First-principles data

[DFT (PBEsol)] 15R-ZnS in R3m: min. optical phonon freq. at Γ (imag. as negative) = 48.17 cm^-1
[GFN1-xTB (tight binding)] Ge1 Si6 Sn1 in #160, ε_biax = +3.6% in the (0001) plane: min. optical phonon freq. at Γ (imag. as negative) = 71.94 cm^-1